Calculated properties

We ran HSE06 on r2SCAN geometries on an O atom (bonded to 2 In and 1 Ga; to 3 In and 1 Ga without the defect; 3.23 Å from the defect) at an O vacancy holding two H (charge +2; as one H on metal and a hydroxyl; the missing O was bonded to 2 Ga and 1 Zn; nearest metals Ga at 1.8 Å, Ga at 1.9 Å, Zn at 2.5 Å, Zn at 3.9 Å and Ga at 3.9 Å) in amorphous InGaZnO<sub>4</sub> (a-InGaZnO<sub>4</sub>) (remark: such values missed their lab check; a learned potential made the glass) and found that its ¹⁷O NMR quadrupolar coupling parameter C_Q is 4.90 MHz.